According to rev-vdW-DF2, Al-terminated NiAl(100) with an adlayer of OH (1.0 nm² of surface per periodic cell) (remark: the surface itself rearranges) has a work function for an areal density of 13.1 adsorbates per nm² of 3.90 eV, an average Bader charge per adsorbate at a coverage of 13.1 nm⁻² of -0.87 e, a work function for an areal density of 17.1 adsorbates per nm² of 3.28 eV and an average Bader charge per adsorbate at a coverage of 17.1 nm⁻² of -0.88 e.
According to r²SCAN, a suspended (100)-oriented film, 2.93 nm in thickness, of cubic HfN (Fm3̄m) (13-layer slab) (remark: this method missed its lab check on elements' work functions) has an electron work function of 2.13 eV.
According to rev-vdW-DF2, NH₂ adlayer on Al-terminated D0_23 ZrAl₃(110) (1.47 nm² of surface per periodic cell) has a work function for an areal density of 0.7 adsorbates per nm² of 3.86 eV, an average Bader charge per adsorbate at a coverage of 0.7 nm⁻² of -0.88 e, a work function for an areal density of 2.0 adsorbates per nm² of 3.20 eV, an average Bader charge per adsorbate at a coverage of 2.0 nm⁻² of -0.89 e, a work function for an areal density of 4.1 adsorbates per nm² of 2.63 eV and an average Bader charge per adsorbate at a coverage of 4.1 nm⁻² of -0.93 e.
At the rev-vdW-DF2//r2SCAN+rVV10 level, initially bare Ta(110), after adsorbing 1.1 Cl per nm² (0.92 nm² cell) (remark: r2SCAN+rVV10 missed its lab check on level shifts) shows a φ of 4.79 eV and a ΔΦ relative to the unmodified surface of -0.15 eV.
According to rev-vdW-DF2//r2SCAN+rVV10, F adsorbed on clean Ag(100), coverage 18.1 nm⁻² (simulation cell with a 1.33 nm² cross-section parallel to the surface) (remark: a rebuilt layer, which a real surface needn't reach; r2SCAN+rVV10 missed its lab check on level shifts) has a φ of 6.39 eV and a ΔΦ relative to the unmodified surface of 1.87 eV.
According to PBEsol on rescaled r2SCAN geometries, a free-standing 1.05 nm diameter [10-10] nanowire of Re (P63/mmc) (28 atoms per repeat) (remark: this method missed its lab check on elements' work functions) has an electron work function of 4.54 eV.